| Compound | Space group | observed | Theory | Calculated band gap [eV] |
|---|---|---|---|---|
| PdS | P63mc | PdS (P42/m): band gap = 1.6 eV (approximate, n-type) | DFT-PBEsol | 0.0 |